DFT results

CoPtNi2Al4 in No. 107 by PET-OMat-S (machine-learned potential) → enthalpy of formation -0.7 eV atom⁻¹